Compound; Space group; Method; Remark; E_form [eV atom⁻¹]
CrFI₂; Immm; DFT-LDA; doubtful: it includes the strain energy of another functional's geometry; -1.3
NbS₆Se₄Sn₄; P3m1; optB88-vdW; -; -0.5